DFT results

additional Ar atom in a-TiN, zero-point energy omitted, average of the model structures / PBEsol on rescaled r2SCAN geometries (remark: not checked against measurements; leaves out a cell with no converged saddle; for H in metallic glasses such barriers are mostly above the measured ones; a learned potential made the glass) / activation energy for permeation per atom, referenced to gaseous Ar 7.06 eV
an extra F atom in amorphous Ta75Si25, in one cell, at the highest saddle of the easiest endless path, with nearby atoms Ta 2.10, Ta 2.11, Ta 2.47 Å away, without zero-point energy / RPBE on rescaled r2SCAN geometries (remark: not checked against measurements; for H in metallic glasses such barriers are mostly above the measured ones; a learned potential made the glass) / E_a,perm (per atom, vs. F2 gas) -0.37 eV / activation energy for diffusion 1.37 eV
an extra N atom in amorphous Al60Ti40, in one cell, at the highest saddle of the easiest endless path, with nearby atoms Al 1.86, Al 1.92, Ti 1.97, Ti 2.00, Ti 2.49 Å away, without zero-point energy / r²SCAN (remark: not checked against measurements; for H in metallic glasses such barriers are mostly above the measured ones; a learned potential made the glass) / E_a,perm (per atom, vs. N2 gas) -0.91 eV / activation energy for diffusion 2.16 eV
additional He atom in a-MoN, zero-point energy omitted, average of the model structures / RPBE on rescaled r2SCAN geometries (remark: not checked against measurements; an unconverged hop may be higher; the chain of hops may not join up in DFT; a lower path may have been missed; for H in metallic glasses such barriers are mostly above the measured ones; a learned potential made the glass) / activation energy for permeation per atom, referenced to gaseous He 3.97 eV / activation energy for diffusion 2.82 eV
an extra Br atom in amorphous TiSi, mean over cells, without zero-point energy / RPBE on rescaled r2SCAN geometries (remark: not checked against measurements; a saddle's energy may be too low, if the glass itself settled; an unconverged hop may be higher; the chain of hops may not join up in DFT; for H in metallic glasses such barriers are mostly above the measured ones; a learned potential made the glass) / E_a,perm (per atom, vs. Br2 gas) 3.56 eV
additional Ar atom in a-WN, zero-point energy omitted, average of the model structures / r²SCAN (remark: not checked against measurements; leaves out a cell with no converged saddle; for H in metallic glasses such barriers are mostly above the measured ones; a learned potential made the glass) / activation energy for permeation per atom, referenced to gaseous Ar 9.52 eV
additional He atom in a-Ta4N5, in one cell, at the highest saddle of the easiest endless path, with nearby atoms N 1.95, N 1.96, Ta 2.15, N 2.19, N 2.23, Ta 2.28, Ta 2.63, Ta 2.71 Å away, without zero-point energy / RPBE on rescaled r2SCAN geometries (remark: not checked against measurements; a cell of the glass isn't fully settled; the settled glass's own saddles weren't calculated, which makes the barrier unsure; for H in metallic glasses such barriers are mostly above the measured ones; a learned potential made the glass) / activation energy for permeation per atom, referenced to gaseous He 3.16 eV / activation energy for diffusion 2.11 eV